Crystal & Space group & System & Method & Lowest optical phonon at the zone centre (negative if imaginary) [cm⁻¹] \\
\hline
orthorhombic VWRhPt & Pmmm & applied [100]–[001] shear of +1.5% & HSE06 & 113.7 \\